Computed values

[RPBE ΔSCF on r²SCAN+rVV10 geometries] pristine RuAl(110), surface Ru atom (bonded to 6 Al and 4 Ru, and to O of the adsorbate; 0.1 Å above the adsorbate-free surface's top heavy atom) beside intact adsorbed MeOH, coverage 1.00 per nm² (remark: its lab check passed, but had no case like this): ΔBE(Ru 3d5/2) vs. the substrate peak = 0.12 eV